First-principles data

With DFT (r2SCAN), we obtain for an O atom (bonded to 1 In, 1 Ga and 2 Zn; 2.67 Å from the defect) at an O vacancy (charge +2; the missing O was bonded to 2 In, 1 Ga and 1 Zn; nearest metals Ga at 2.1 Å, In at 2.2 Å, In at 2.7 Å, Zn at 2.9 Å and Ga at 3.1 Å) in amorphous InGaZnO4 of low density (4.75 g/cm³) (remark: not checked against measurements; a learned potential made the glass; includes a lasting rearrangement of the glass; without the cell's charged background, about 0.2 eV higher per unit of positive charge; with the core hole its sign may differ) an initial-state ΔBE(O 1s) vs. the O mean in the defect-free film of 0.82 eV and an initial-state O 1s core-level binding energy shift relative to the same atom in the defect-free structure of 0.50 eV.